Computed values

We ran SevenNet-l3i5 (machine-learned potential) on Cr2ThB6 in No. 71 (ε_[001] = -1%, uniaxial) and found that its energy relative to the unstrained cell is 1.033 meV/atom and its uniaxial stress, positive in tension is -3.463 GPa.
When wurtzite Si0.5Ge0.5 (+2.4% equibiaxial strain in (10-10)) is calculated with GFN1-xTB (tight binding), the energy relative to the unstrained cell is 11.84 meV/atom and the mean in-plane stress, positive in tension is 3.273 GPa.
We ran DFT (r2SCAN) on RbSn2P3O12 in R-3 (-0.8% uniaxial strain along [0001]) and found that its energy relative to the unstrained cell is 0.428 meV/atom and its uniaxial stress, positive in tension is -1.105 GPa.
We ran PBE+D3(BJ) on SnSSe in No. 10 (+3% uniaxial deformation along [001], cell otherwise fixed) and found that its energy relative to the unstrained cell is 7.091 meV/atom and its uniaxial stress, positive in tension is 3.096 GPa.
We ran PET-OMat-S (machine-learned potential) on Al8TaTi3 in No. 44 (+1% equibiaxial strain in (010)) and found that its energy relative to the unstrained cell is 1.841 meV/atom and its mean in-plane stress, positive in tension is 1.835 GPa.
When B2 RuSc (-0.75% equibiaxial strain in (001)) is calculated with CHGNet 0.3.0 (machine-learned potential), the energy relative to the unstrained cell is 0.660 meV/atom and the mean in-plane stress, positive in tension is -0.872 GPa.
We ran EAM (force field) on MoW5 in No. 65 (ε_[100] = -3%, uniaxial) and found that its energy relative to the unstrained cell is 18.14 meV/atom and its uniaxial stress, positive in tension is -12.00 GPa.
When SnCs4S4 in No. 215 (ε_[110] = -0.75%, uniaxial) is calculated with DFT-PBE, the energy relative to the unstrained cell is 0.108 meV/atom and the uniaxial stress, positive in tension is -0.091 GPa.